{"compound": "pristine TiN(100)", "system": "reaction MoCl5 → MoCl4* + Cl* at a full inhibitor layer of pivalic acid (bound by tBuCOOH → C5H9O2* + ½ H2; 3.9 per nm²), slab cell with a surface area of 1.78 nm²", "method": "r2SCAN+rVV10", "remark": "not checked against measurements; an unconfirmed saddle; the adsorbed precursor is ionized, so this holds only at about one per cell; the reference layer relaxed to a lower form", "activation barrier (from the adsorbed state) [eV]": 1.48}
{"compound": "the reaction cyclo[CH(SiCl2)CHCHCHCH]* → cyclo[CH(SiCl)CHCHCHCH]* + Cl* on Co/Si-terminated CoSi(100)", "method": "harmonic transition-state theory on rev-vdW-DF2", "remark": "this method missed its lab check on barriers", "log10 of the forward rate constant in s⁻¹ (200 °C)": 10.7, "log10 of the forward rate constant in s⁻¹ (300 °C)": 11.0, "log10 of the forward rate constant in s⁻¹ (400 °C)": 11.1, "log10 of the backward rate constant in s⁻¹ (300 °C, per site at unit coverages)": 10.3}
{"compound": "Ag at the fcc Cu Σ9 (221)[11̄0] symmetric tilt GB", "system": "solute coverage of one atom per 0.77 nm²", "method": "DFT-PBEsol", "remark": "only its sign in r2SCAN was checked against measurements", "Rice-Wang change in the work of separation per solute atom (negative if embrittling) (solute left where the cleavage finds it) [eV]": -0.29}
{"compound": "layered hexagonal phase of AlN containing zinc at 8.33% and silicon at 8.33% of the cation sites, constrained to stay flat", "system": "on a wurtzite-phase (0001) template at +1% epitaxial strain, single quasirandom Al₄₀Zn₄Si₄N₄₈ supercell", "method": "r2SCAN+rVV10", "volume per cation site [Å³]": 18.70, "c/a ratio": 1.406, "mean in-plane stress (positive if tensile) [GPa]": -25.4}
{"compound": "free-standing wurtzite (P6_3mc) GaN(101̄0) slab with 6 cation layers", "system": "2 by 1 cell, each surface having taken up 2 H₂O for every 33 Å²", "method": "LDA on r2SCAN+rVV10 geometries", "remark": "not checked against measurements; sensitive to the arrangement of H", "magnitude of the difference between its faces' vacuum levels [eV]": 0.00}
{"compound": "elementary step AlH(CH₃)₂I(ads) + Cu(ads) → AlH(CH₃)I(ads) + Cu(CH₃)(ads) on θ-CuAl₂(001) with Al termination", "method": "optB88-vdW//rev-vdW-DF2", "remark": "the same calculation in rev-vdW-DF2 missed its lab check; the surface itself rearranges; the saddle is only one stage's, and another may be higher; DFT didn't follow the whole path", "activation barrier from the separately adsorbed reactants [eV]": 0.61}
{"compound": "clean ruthenium (0001) versus OH-terminated amorphous HfO₂ (6.7 OH/nm²)", "system": "initial uptake of tetrakis(dimethylamido)hafnium after the inhibitor methoxytrimethylsilane (100 Pa; a layer with a one-molecule gap in each cell wherever it stays), P_prec = 10 Pa", "method": "transition-state theory on optB88-vdW//r2SCAN+rVV10 (no better than guessing on published processes)", "remark": "r2SCAN+rVV10 missed its lab check on sticking probabilities; first steps on ideal surfaces, not a film's selectivity; one patch of a glass that a learned potential made; this approach missed its lab check on selectivity; uptake on HfO2 is rough; uptake on Ru(0001) is rough", "log10 of the uptake rate on Ru(0001) over that on HfO2 (150 °C)": -1.1, "log10 of the uptake rate on Ru(0001) over that on HfO2 (250 °C)": -2.8}
{"compound": "a-Si₃N₄ with 4.3 NH₂/nm² and 4.3 NH/nm²", "system": "trimethylamine adsorbed, slab cell with a surface area of 1.16 nm²", "method": "transition-state theory on r2SCAN+rVV10", "remark": "not checked against measurements; one patch of a glass that a learned potential made; the slab has a lower form", "Arrhenius activation energy of molecular desorption (250 °C) [eV]": 0.45, "log10 of the prefactor of molecular desorption in s⁻¹ (250 °C)": 15.8, "log10 of the rate constant of molecular desorption in s⁻¹ (150 °C)": 10.4, "log10 of the rate constant of molecular desorption in s⁻¹ (250 °C)": 11.4, "log10 of the rate constant of molecular desorption in s⁻¹ (350 °C)": 12.1, "log10 of the rate constant of molecular desorption in s⁻¹ (450 °C)": 12.6}
{"compound": "NiAl", "space_group": "Pm-3m", "system": "dissolved Sn, rich limits set by the pure elements or spontaneous vacancies, ignoring other compounds", "method": "PBEsol on r2SCAN geometries", "remark": "the same calculation in r2SCAN missed its lab check; this route is in doubt", "equilibrium activation energy of diffusion by Ni vacancies, from its most stable site (Ni-rich) [eV]": 6.40, "equilibrium activation energy of diffusion by Al vacancies, from its most stable site (Ni-rich) [eV]": 2.59, "equilibrium activation energy of diffusion by Ni vacancies, from its most stable site (Al-rich) [eV]": 3.04, "equilibrium activation energy of diffusion by Al vacancies, from its most stable site (Al-rich) [eV]": 3.71}
{"compound": "CsCl-type RhAl(110) with an ordered adlayer of one H atom per primitive surface cell", "system": "primitive surface unit cell", "method": "DFT-r2SCAN", "remark": "the layer's order was imposed", "mean Rh-H bond length between added atoms and the substrate [Å]": 1.85}
{"compound": "hydroxylated α-cristobalite SiO₂(101) (4.9 single silanols/nm²)", "system": "reaction O-H* + MoOCl4 → O-MoCl4(OH)*, slab cell with a surface area of 1.63 nm²", "method": "r2SCAN+rVV10", "remark": "not checked against measurements", "reaction energy (from the separated reactants to the adsorbed products) [eV]": -0.40}
{"compound": "the reaction Ir(C2H4)2(Cp)* → Ir(C2H4)2* + (Cp)* on Ir(111)", "method": "harmonic transition-state theory on optB88-vdW//rev-vdW-DF2", "remark": "the same calculation in rev-vdW-DF2 missed its lab check on barriers; the path may rise further; only an estimate, as no saddle converged", "log10 of the forward rate constant in s⁻¹ (200 °C)": 7.6, "log10 of the forward rate constant in s⁻¹ (300 °C)": 8.7, "log10 of the forward rate constant in s⁻¹ (400 °C)": 9.5, "log10 of the backward rate constant in s⁻¹ (300 °C, per site at unit coverages)": -14.4, "log10 of the reaction probability per collision from the gas (300 °C)": -0.4}
{"compound": "the reaction CH3* → CH2* + H* on Si-terminated TiSi(210) (axes b < c < a)", "method": "harmonic transition-state theory on RPBE//rev-vdW-DF2", "log10 of the forward rate constant in s⁻¹ (200 °C)": 4.5, "log10 of the forward rate constant in s⁻¹ (300 °C)": 6.1, "log10 of the forward rate constant in s⁻¹ (400 °C)": 7.1, "log10 of the backward rate constant in s⁻¹ (300 °C, per site at unit coverages)": 6.1}
{"compound": "a free-standing (111) film of 5 cation layers cut from rhombohedral (R3) HfO2", "system": "indexed on a 5.1 × 5.1 × 5.1 Å cell, with 1 × (OH⁻ added on the positive face and H⁺ added on the negative face) per 44 Å² cell, faces named by its polarization as cut", "method": "LDA on r2SCAN+rVV10 geometries", "remark": "not checked against measurements; the film left that phase as it relaxed, and what it became depends on the search; sensitive to the arrangement of H", "vacuum level at the polarization's positive face minus that at its negative face [eV]": 0.50}
{"compound": "F–Sn pair (neutral atoms, isolated)", "system": "lowest state found, E(AB) − E(A) − E(B)", "method": "scalar-relativistic Hartree-Fock", "remark": "not checked against measurements", "interaction energy (0.2 Å apart) [eV]": 8325.4, "interaction energy (0.25 Å apart) [eV]": 5127.4, "interaction energy (0.3 Å apart) [eV]": 3368.5, "interaction energy (0.35 Å apart) [eV]": 2343.6, "interaction energy (0.4 Å apart) [eV]": 1690.4, "interaction energy (0.45 Å apart) [eV]": 1232.2}
{"compound": "gas-phase dissociative ionization e⁻ + BCl3(NCMe) → BCl3⁺ + MeCN + 2 e⁻", "system": "NCMe: acetonitrile", "method": "B2GP-PLYP-D3(BJ)//ωB97X-D3(BJ)", "remark": "not checked against measurements", "thermochemical threshold energy at 0 K [eV]": 11.73}